When Y2Au4AlSi3 in P-4m2 is calculated with r²SCAN, the compression modulus is 125 GPa.